{"compound": "polar orthorhombic HfO2 (space group 29) with cation-site Mg at 3.12% and compensating O vacancies on 1.56% of the O sublattice", "system": "(111) layer under equibiaxial strain of 0%, one Hf31MgO63 special quasi-random cell, domain-wall-free switching through Pbcm with oxygen displaced across the cation layers", "method": "HSE06 on r2SCAN+rVV10 geometries", "remark": "not checked against measurements", "switching barrier [meV per formula unit]": 187.0}
{"compound": "wurtzite GaN with Sc on 41.7% of the cation sites", "system": "(0001) film at -2% biaxial strain, one quasi-random Ga28Sc20N48 cell, uniform polarization reversal through the layered hexagonal structure", "method": "r2SCAN+rVV10", "remark": "not checked against measurements", "switching barrier [meV per formula unit]": 389.4, "energy of the reversed state relative to the start, with the dopants left in place [meV per formula unit]": -1.5}
{"compound": "La,Ta-codoped polar orthorhombic ZrO2 (Pca2₁) with 6.25% La and 6.25% Ta on the cation sites", "system": "zero external stress, single Zr28La2Ta2O64 SQS cell, concerted ferroelectric switching via tetragonal geometry", "method": "r²SCAN", "remark": "not checked against measurements; probably an upper bound", "switching barrier [meV per formula unit]": 29.3}
{"compound": "Hf0.5Zr0.5O2:Ge (Pca2₁, Ge on 18.8% of cation sites)", "system": "zero external stress, single Hf13Zr13Ge6O64 SQS cell, lowest-lying free (unconstrained) switching path found, 32-f.u. cell", "method": "HSE06 on r2SCAN+rVV10 geometries", "remark": "not checked against measurements; the polar phase is strongly distorted", "switching barrier [meV per formula unit]": 127.1}
{"compound": "Y,Ti-codoped polar orthorhombic (Pca2_1) Hf0.5Zr0.5O2 with Y on 6.25% and Ti on 3.12% of the cation sites and compensating vacancies on 1.56% of the O sites", "system": "at zero stress, one Zr15Hf14Y2TiO63 SQS realization, spatially uniform switching, roles of polar and spacer layers exchanged", "method": "HSE06 on r2SCAN+rVV10 geometries", "remark": "not checked against measurements", "switching barrier [meV per formula unit]": 34.3}
{"compound": "polar orthorhombic (Pca21) HfO2 with Si on 3.12% of the cation sites and uncompensated vacancies on 1.56% of the O sites", "system": "stress-free, one quasi-random Hf31SiO63 cell, lowest unconstrained path found for polarization reversal in 32 formula units", "method": "HSE06 on r2SCAN+rVV10 geometries", "remark": "not checked against measurements; the saddle is unconfirmed; a path that begins at a vacancy wasn't tried", "switching barrier [meV per formula unit]": 46.0}
{"compound": "polar orthorhombic HfO2 (space group 29) with cation-site Ga at 18.8% and compensating O vacancies on 4.69% of the O sublattice", "system": "zero external stress, single Hf26Ga6O61 SQS cell, lowest-lying free (unconstrained) switching path found, 32-f.u. cell", "method": "GGA-PBEsol", "remark": "not checked against measurements", "switching barrier [meV per formula unit]": 71.0}
{"compound": "wurtzite Al0.83Sc0.17N doped with 2.08% La on the cation sites", "system": "zero stress, one Al39Sc8LaN48 SQS supercell, coherent switching path through the planar layered-hexagonal structure", "method": "GGA-PBEsol", "remark": "not checked against measurements", "switching barrier [meV per formula unit]": 133.3, "energy of the reversed state relative to the start, with the dopants left in place [meV per formula unit]": 2.2, "spontaneous polarization (half the charge switched along c) [μC/cm²]": 121.7}